Computed values

Within r²SCAN + spin-orbit coupling, Y2FeGa8 in P4/mmm is found to have a μ_orb of Fe (spins ∥ c) of 0.049 μB.
PuNCl in R-3m was studied in r²SCAN+rVV10, where its magnetic moment on the plutonium atom equals 3.65 μB and its magnetic moment on the nitrogen atom equals -0.23 μB.